DFT results

Calculations on intermetallic RuAl (No. 221) ((110)[001] shear at a constant hydrostatic pressure of 8 GPa, other stress components relaxed, stress and strain relative to the hydrostatic state) with r²SCAN (remark: run without spin, though a magnetic state lies lower at the highest stress) yield a distance between the Ru-Al neighbours that the load stretches most (at 0% shear strain) of 2.553 Å, a distance between the Ru-Al neighbours that the load stretches most (at 1.4% shear strain) of 2.570 Å, a distance between the Ru-Al neighbours that the load stretches most (at 3.5% shear strain) of 2.598 Å, a distance between the Ru-Al neighbours that the load stretches most (at 7% shear strain) of 2.649 Å, a distance between the Ru-Al neighbours that the load stretches most (at 10.5% shear strain) of 2.706 Å and a distance between the Ru-Al neighbours that the load stretches most (at 14% shear strain) of 2.766 Å.